## Mg3Rh2NiIn3 in P-62m, neutral Mg-on-Rh antisite, 27-atom cell, from the pure elements
HSE06 results
remark: doubtful: it includes the strain energy of another functional's geometry
formation energy: 1.44 eV

## trigonal Zr$_3$TiAs$_4$ in P3m1, no. 156, neutral missing zirconium atom (site 3 of 3), 32-atom supercell, referenced to the pure elements
mBEEF results
remark: doubtful: it includes the strain energy of another functional's geometry
formation energy: 3.01 eV